Calculated properties

Fe5Si3 (space group #229) by mBEEF -> density of states within about 0.4 eV of the Fermi level 0.342 states/eV per atom, spin polarisation near the Fermi level 87.94 %, largest spin moment on one atom 2.778 μB [expt.: Fe5Si3 (D8_8 (Mn5Si3 type), P63/mcm): ordered moment 1.55 μB (for Fe, 0 K, 6g site)]
ZnPtRhSc (space group #216) by SCAN+rVV10 (remark: doubtful) -> density of states within about 0.4 eV of the Fermi level 0.345 states/eV per atom
Ni5Fe3 (space group #65) by LAK -> density of states within about 0.4 eV of the Fermi level 0.555 states/eV per atom, spin polarisation near the Fermi level -55.90 %, largest spin moment on one atom 3.085 μB
NbZr3HfN5 (space group #160), neutral Zr vacancy (V_Zr) (site 1 of 3), 30-site supercell by DFT (PBEsol) -> density of states within about 0.4 eV of the Fermi level 0.321 states/eV per atom
GaGeSb (space group R-3m), neutral Ga-on-Sb antisite, 24-atom cell by SOGGA -> density of states within about 0.4 eV of the Fermi level 0.226 states/eV per atom
Ga6AgLa (space group #123) by HSE06 hybrid DFT -> density of states within about 0.4 eV of the Fermi level 0.206 states/eV per atom
SnFe6Si (space group #123) by r2SCAN meta-GGA -> density of states within about 0.4 eV of the Fermi level 0.697 states/eV per atom, spin polarisation near the Fermi level -43.64 %, largest spin moment on one atom 2.720 μB
W3TaS3Se5 (space group #8), neutral Se vacancy (V_Se) (site 1 of 5), 24-site supercell by rVV10 -> density of states within about 0.4 eV of the Fermi level 0.384 states/eV per atom